Calculated properties

## InGaZnO₄ (amorphous, quench rate = 270 K/ps), O atom (bonded to 1 In, 1 Ga and 2 Zn; 3.36 Å from the defect) at an O vacancy (charge +2; the missing O was bonded to 2 In and 1 Zn; nearest metals Zn at 2.0 Å, In at 2.5 Å, In at 2.6 Å, Zn at 2.8 Å and Zn at 3.0 Å)
LAK on r2SCAN geometries results
remark: such values missed their lab check; a learned potential made the glass; includes a lasting rearrangement of the glass
nuclear quadrupole coupling constant C_Q of ¹⁷O: 4.76 MHz

## amorphous In-Ga-Zn-O (In:Ga:Zn = 1:3:2), O atom (bonded to 2 Ga and 1 Zn; 2.90 Å from the defect) at interstitial H (charge +1; as a hydroxyl; nearest metals Ga at 2.3 Å, Zn at 2.4 Å, Ga at 3.3 Å, Zn at 3.3 Å and Zn at 3.4 Å)
r2SCAN results
remark: such values missed their lab check; a learned potential made the glass
nuclear quadrupole coupling constant C_Q of ¹⁷O: 6.28 MHz
η_Q: 0.27

## amorphous In-Ga-Zn-O (In:Ga:Zn = 1:1:2), O atom (bonded to 3 In and 1 Ga; 3.52 Å from the defect) at an O vacancy (charge +2; the missing O was bonded to 3 In and 1 Zn; nearest metals In at 2.1 Å, In at 2.2 Å, Zn at 2.4 Å, In at 2.8 Å and Zn at 3.5 Å)
r2SCAN results
remark: such values missed their lab check; a learned potential made the glass; includes a lasting rearrangement of the glass
nuclear quadrupole coupling constant C_Q of ¹⁷O: 1.70 MHz
η_Q: 0.12

## non-crystalline In-Zn oxide of metal composition In:Zn = 1:1, O atom (bonded to 3 In and 1 Zn at 2.09 to 2.34 Å), undefected host, quenched structure no. 4
r2SCAN results
remark: such values missed their lab check; a learned potential made the glass
nuclear quadrupole coupling constant C_Q of ¹⁷O: 3.46 MHz
η_Q: 0.29

## amorphous In-Ga-Zn-O (In:Ga:Zn = 2:2:1), O atom (bonded to 1 In, 1 Ga and 1 Zn at 1.84 to 2.05 Å) (the lower in coupling of 2 such), undefected host, quenched structure no. 6
LAK on r2SCAN geometries results
remark: such values missed their lab check; a learned potential made the glass
nuclear quadrupole coupling constant C_Q of ¹⁷O: 4.85 MHz

## am-Ga₂O₃, O atom (neighbours Ga at 1.95 Å (which has 3 O), Ga at 1.97 Å (5 O), Ga at 2.00 Å (4 O), Ga at 2.10 Å (5 O); 2.22 Å from the defect) at an O vacancy (charge 0; the missing O was bonded to 3 Ga; nearest metals Ga at 1.6 Å, Ga at 1.6 Å, Ga at 1.9 Å, Ga at 3.4 Å and Ga at 3.5 Å)
HSE06 on r2SCAN geometries results
remark: such values missed their lab check; a learned potential made the glass
nuclear quadrupole coupling constant C_Q of ¹⁷O: -3.40 MHz
η_Q: 0.40

## amorphous In-Ga-Zn-O (In:Ga:Zn = 10:1:1), O atom (bonded to 2 In and 1 Ga; 3.53 Å from the defect) at interstitial H (charge -1; as a hydroxyl; nearest metals Zn at 2.5 Å, In at 2.6 Å, In at 2.6 Å, In at 3.0 Å and In at 3.3 Å)
r2SCAN results
remark: such values missed their lab check; a learned potential made the glass; it may ionize in a larger cell; metals trap two of the electrons, and in HSE06 such forms are almost never as stable as charge +1
nuclear quadrupole coupling constant C_Q of ¹⁷O: 4.69 MHz
η_Q: 0.61

## amorphous In-Ga-Zn-O (In:Ga:Zn = 5:1:3), O atom (bonded to 3 In and 1 Zn at 2.07 to 2.21 Å), undefected host, quenched structure no. 2
HSE06 on r2SCAN geometries results
remark: such values missed their lab check; a learned potential made the glass
nuclear quadrupole coupling constant C_Q of ¹⁷O: -2.80 MHz